Calculated properties

According to DFT-HSE06, BaRhO3 [P6_3/mmc] has a D(E) averaged from about 0.2 eV below to about 0.2 eV above EF of 0.321 states/eV per atom.
According to AM05, La4O3 [I4/mmm] (-0.5% biaxial strain in the (001) plane) has a D(E) averaged from about 0.2 eV below to about 0.2 eV above EF of 0.653 states/eV per atom.
According to DFT-r2SCAN, TaCu [Pm-3m] has a D(E) averaged from about 0.2 eV below to about 0.2 eV above EF of 0.361 states/eV per atom.
According to DFT-PBEsol, Hg3Cu7 [C2/m] (+3% uniaxial strain along [001], other dimensions held) has a D(E) averaged from about 0.2 eV below to about 0.2 eV above EF of 0.282 states/eV per atom and a uniaxial stress σ (positive in tension) of 4.510 GPa.
According to DFT-HSE06, InMoIr2 [P4/mmm] has a D(E) averaged from about 0.2 eV below to about 0.2 eV above EF of 0.380 states/eV per atom and an avg. Fermi velocity vF of 7.861 10⁵ m/s.
According to DFT-PBEsol, TiGe3 [Cmcm] has a D(E) averaged from about 0.2 eV below to about 0.2 eV above EF of 0.379 states/eV per atom, a Hill-averaged shear modulus GH of 67.59 GPa, a Young's modulus E in the Hill approximation of 167.6 GPa, a Voigt-Reuss-Hill Poisson ratio ν_VRH of 0.240, a polycrystalline longitudinal elastic wave velocity vl of 5.420 km s⁻¹ and a speed of sound (shear waves, polycrystal) of 3.171 km s⁻¹.
At the DFT-PBEsol level, AgSnGe2Te4 [P2/m] (-0.75% uniaxial strain along [010]) shows a D(E) averaged from about 0.2 eV below to about 0.2 eV above EF of 0.422 states/eV per atom, an energy difference ΔE with respect to the unstrained lattice of 0.287 meV/atom and a uniaxial stress σ (positive in tension) of -0.444 GPa.
According to r2SCAN+SOC, VTa8 [I4/mmm] has a D(E) averaged from about 0.2 eV below to about 0.2 eV above EF of 1.394 states/eV per atom.
According to DFT-PBEsol, RuPt2CoGe2 [P-6m2] has a D(E) averaged from about 0.2 eV below to about 0.2 eV above EF of 0.831 states/eV per atom.
At the N12 level, HgSnZn2Te4 [C2/m] shows a D(E) averaged from about 0.2 eV below to about 0.2 eV above EF of 0.246 states/eV per atom.
According to N12, Zr2Ta3NbN2 [P4mm] (+0.8% biaxial strain in the (001) plane) has a D(E) averaged from about 0.2 eV below to about 0.2 eV above EF of 0.636 states/eV per atom.
At the DFT-r2SCAN level, Nb3Au [Pm-3n] (-3.6% biaxial strain in the (001) plane) shows a D(E) averaged from about 0.2 eV below to about 0.2 eV above EF of 1.264 states/eV per atom, an energy difference ΔE with respect to the unstrained lattice of 62.77 meV/atom and a mean in-plane normal stress in the tension-positive convention of -16.61 GPa.
According to DFT-HSE06, TiNi4Al5 [P4/mmm] (-1% biaxial strain in the (001) plane) has a D(E) averaged from about 0.2 eV below to about 0.2 eV above EF of 0.281 states/eV per atom.
At the r2SCAN+SOC level, CrIr3 [Pm-3m] shows a D(E) averaged from about 0.2 eV below to about 0.2 eV above EF of 0.691 states/eV per atom, a maximum atom-resolved spin moment of 2.497 μB and a maximum absolute site-resolved orbital moment m_orb of 0.093 μB.
At the DFT-PBEsol level, Au2AgIn [I4/mmm] shows a D(E) averaged from about 0.2 eV below to about 0.2 eV above EF of 0.313 states/eV per atom, an avg. Fermi velocity vF of 11.82 10⁵ m/s, a Hill-averaged shear modulus GH of 22.21 GPa, a Young's modulus E in the Hill approximation of 62.96 GPa, an elastic modulus C11 of 147.5 GPa and an elastic modulus C12 of 109.1 GPa.
According to DFT-r2SCAN, La2Cu2AlInGa4 [Pmm2] (on the lattice of La2Au2AlInGa4) has a D(E) averaged from about 0.2 eV below to about 0.2 eV above EF of 0.295 states/eV per atom, a Hill-averaged shear modulus GH of 40.93 GPa, a Young's modulus E in the Hill approximation of 99.87 GPa, a Voigt-Reuss-Hill Poisson ratio ν_VRH of 0.220, a polycrystalline longitudinal elastic wave velocity vl of 4.212 km s⁻¹ and a speed of sound (shear waves, polycrystal) of 2.524 km s⁻¹.